At the rev-vdW-DF2 level, CH3N(CH3)CH2C(CH3)O* on Al/Cu-terminated θ-CuAl2(101) shows a shortest bond from adsorbate C to surface Cu of 2.01 Å, a shortest bond from adsorbate C to surface Al of 2.51 Å, a shortest bond from adsorbate O to surface Al of 1.87 Å, a shortest bond from adsorbate N to surface Al of 2.08 Å, a longest C-C bond length within the adsorbate of 1.52 Å and a C-O bond length within the adsorbate of 1.50 Å.